DFT results

amorphous-phase InGaZnO$_{4}$, Ga atom (bonded to 5 O at 1.89 to 2.00 Å), pristine structure from quench run 1 / DFT-r2SCAN (remark: such values missed their lab check; a learned potential made the glass; the sign means little, as η is near 1) / ⁷¹Ga quadrupolar coupling constant C_Q 17.1 MHz / quadrupole asymmetry parameter η 0.96